PBEsol ΔSCF on r²SCAN+rVV10 geometries predicts that a Co atom (bonded to 4 C and Co, and to 2 Ru of the surface; one of 2 alike) of intact adsorbed dicobalt hexacarbonyl tert-butylacetylene on pristine ruthenium (0001) substrate (surface coverage 0.63 nm⁻²) (remark: not checked against measurements; partly dissociated, with a bond stretched by over 18%; less sure for a transition metal in a compound) has a core-level Co 2p3/2 binding-energy shift (relative to Co bonded to 5 C and Co in gaseous CCTBA, after adding the adsorbate-free surface's work function) of -2.44 eV.
ωB97M-V/SMD//B3LYP-D4 with 12 explicit outer waters gives the formation of [Pb(SO4)(OH)(H2O)3]⁻ from [Pb(SO4)(H2O)3] and H2O in aqueous solution with release of H⁺ (ligand, in any protonation state: sulfate) (remark: this method missed its lab check; the method's mean absolute error on like measurements is 1.6 log units) a pKa at 25 °C of 7.8 and a standard Gibbs energy of reaction at 25 °C of 44.5 kJ/mol.